Calculated properties

## amorphous InGaZnO4, metal atom (of those within 4 Å) whose 1s level changes most at interstitial H (charge +1)
r²SCAN ΔSCF results
remark: not checked against measurements; a learned potential made the glass; some sites aren't minima in HSE06; some sites include a lasting rearrangement of the glass
1σ of the Zn 2p CLS (N = 27 sites with Zn as that atom): 0.32 eV